DFT results

With r2SCAN+rVV10, we obtain for VSnPt2Se8 (space group C2/m) (remark: doubtful: it includes the strain energy of another functional's geometry) an E_f of -0.5 eV per atom.
Calculations on trigonal RaAs₂O₆ (space group P3̄1m) with rMS-RPBEl (remark: doubtful: it includes the strain energy of another functional's geometry) yield an E_f of -1.6 eV per atom.
With PBEsol, we obtain for hexagonal Ba₄Zn₃F₁₄ (space group P6̄2m) an E_f of -3.2 eV per atom.
Calculations on monoclinic Sr₃Cu₂Ga₇ (space group C2/m) with PBEsol yield an E_f of -0.4 eV per atom.
Calculations on orthorhombic Mn₃WFe₂B₄ (space group Amm2) with r²SCAN (remark: doubtful: it includes the strain energy of another functional's geometry) yield an E_f of -0.3 eV per atom.
With r²SCAN, we obtain for tetragonal WTi₃C₄ (space group I4/mmm) an E_f of -0.9 eV per atom.
Calculations on RuCo7Ni4 (space group P3m1) with MACE-MPA-0 (machine-learned potential) yield an E_f of 0.1 eV per atom.
With PBEsol, we obtain for hexagonal Ca₃PdGa₃Ge₂ (space group P6̄2m) an E_f of -0.7 eV per atom.
With r²SCAN, we obtain for rhombohedral PdNi₂Si₄ (space group R3̄m) an E_f of -0.4 eV per atom.
Calculations on monoclinic ZrVO₄ (space group C2/m) with HSE06 yield an E_f of -3.1 eV per atom.
With PET-OMat-S (machine-learned potential), we obtain for tetragonal ordered Cd₀.₅Hg₀.₅S (space group P4̄m2) an E_f of -0.4 eV per atom.
With r²SCAN, we obtain for hexagonal Y₃CuAl₃Si₂ (space group P6̄2m) an E_f of -0.7 eV per atom.
Calculations on triclinic Al₇P₄Sb₂As (space group P1) with vdW-DF2 yield an E_f of -0.7 eV per atom.
Calculations on hexagonal La₃ZnAl₃Si₂ (space group P6̄2m) with LDA (remark: doubtful: it includes the strain energy of another functional's geometry) yield an E_f of -0.5 eV per atom.
With rev-vdW-DF2, we obtain for a free-standing 2D crystal of rhombohedral HfBiTe (space group R3̄m) (1 layer) an E_f of -0.3 eV per atom.
Calculations on rhombohedral AgInSeTe (space group R3m) with MACE-MPA-0 (machine-learned potential) yield an E_f of -0.3 eV per atom.